First-principles data

Q: What does revPBE give for a sheet of Sn3SSe5 (+1% biaxial strain in its plane) (remark: doubtful)?
A: The electron affinity χ is 4.90 eV.

Q: What does HSE06@PBE give for a two-dimensional crystal of ZrSSe?
A: The electron affinity χ is 4.73 eV.